When RuIrP (F-43m, cubic) is calculated with r²SCAN, the unscreened plasma energy of free electrons is 8.20 eV, the lowest plasmon is 22.23 eV, the plasmonic quality −ε1/ε2 at 633 nm is 1.3, the sunlight absorbed by an opaque piece is 28 %, the daylight through a 10 nm film is 47 % and the mean interband ε2 from 800 to 2500 nm is 23.

When SrNi2In (R-3m, rhombohedral) is calculated with r²SCAN, the states at the Fermi level per eV per atom of its element (Sr 4d) is 0.31, the states at the Fermi level per eV per atom of its element (Ni 3d) is 0.71, the states at the Fermi level per eV per atom of its element (In 5s) is 0.034 and the states at the Fermi level per eV per atom of its element (In 5p) is 0.60.

We ran r²SCAN on RhPd2In3 (P4/mmm, tetragonal) and found that its unscreened plasma energy of free electrons is 6.19 eV, its least unscreened plasma energy over polarisations is 5.95 eV, its lowest plasmon is 11.86 eV, its plasmonic quality −ε1/ε2 at 633 nm is 0.44, its sunlight absorbed by an opaque piece is 36 % and its daylight through a 10 nm film is 45 %.

When Tl3Ba2PaS6 (C2/m, monoclinic) is calculated with r2SCAN+rVV10, the elastic constant (C46) is 9.0 GPa.

We ran r²SCAN on ordered Ta3W0.5Mo0.5 (I4/mmm, tetragonal) (remark: metallic, and in good metals electrons carry most of the heat) and found that its bulk over shear modulus is 3.99, its longitudinal sound speed is 4.25 km/s, its transverse sound speed is 1.84 km/s, its mean sound speed is 2.08 km/s, its Debye temperature is 239 K and its minimum lattice thermal conductivity is 0.66 W/(m K).

We ran r²SCAN on ordered Zr0.5Ti0.5In0.5Al0.5 (P4mm, tetragonal) and found that its electrons per atom (filled shells, Zr 4d) is 3.2, its band centre from the Fermi level (filled shells, Zr 4d) is -1.68 eV, its electrons per atom (filled shells, Ti 3d) is 2.9, its band centre from the Fermi level (filled shells, Ti 3d) is -1.22 eV, its electrons per atom (filled shells, In 5s) is 1.1 and its band centre from the Fermi level (filled shells, In 5s) is -6.18 eV.

When fluorite-type PtAl2 (Fm-3m) is calculated with r²SCAN, the interband ε2 (0.5 eV) is 14, the interband ε2 (0.75 eV) is 22, the interband ε2 (1 eV) is 29, the interband ε2 (1.25 eV) is 18, the interband ε2 (1.5 eV) is 8.5 and the interband ε2 (2 eV) is 3.7.

When RbLiCoBr4 (P21/m) is calculated with r2SCAN+U+rVV10, the mean spins with what they induce (Co) is 3 μB.

When Ba2CoRuO6 (C2/m, monoclinic) is calculated with r2SCAN+U, the bulk over shear modulus is 2.21, the longitudinal sound speed is 5.47 km/s, the transverse sound speed is 2.91 km/s, the mean sound speed is 3.25 km/s, the Debye temperature is 408 K and the minimum lattice thermal conductivity is 1.1 W/(m K).

When Ni5Pt6Ga (Immm) is calculated with r²SCAN, the plasma frequency is 5.15 eV, the rms Fermi velocity is 3.96 ×10⁵ m/s, the resistivity times mean free path is 10.1 ×10⁻¹⁶ Ω m², the lowest plasma frequency is 5.01 eV, the highest plasma frequency is 5.22 eV and the resistivity times mean free path along best axis is 9.37 ×10⁻¹⁶ Ω m².

We ran r²SCAN on CaEuCu2Sb2 (P-3m1, trigonal) and found that its magnetisation is 0.57 T and its spin polarisation at Fermi level is 89 %.

We ran r²SCAN on AuGaSi (C2/m, monoclinic) and found that its volume is 18.2 Å³ per atom.

When Bi2MgO4 (C2/m, monoclinic) is calculated with GW (G0W0@r2SCAN), the calculated band gap is 3.59 eV.

We ran r²SCAN on Ni3Pt7 (P-1, triclinic) and found that its electrons per atom (filled shells, Ni 3d) is 8.7, its band centre from the Fermi level (filled shells, Ni 3d) is -2.22 eV, its electrons per atom (filled shells, Pt 5d) is 9.0 and its band centre from the Fermi level (filled shells, Pt 5d) is -3.54 eV.

We ran r²SCAN on CsBi4F13 (I-4, tetragonal) and found that its nearest neighbours (Bi–F) is 2.16 Å and its nearest neighbours (Cs–F) is 2.82 Å.

When LiCeZrS4 (Imma) is calculated with r²SCAN, the plasma frequency is 0.63 eV, the rms Fermi velocity is 1.16 ×10⁵ m/s, the resistivity times mean free path is 256 ×10⁻¹⁶ Ω m², the lowest plasma frequency is 0.39 eV, the highest plasma frequency is 0.87 eV and the resistivity times mean free path along best axis is 172 ×10⁻¹⁶ Ω m².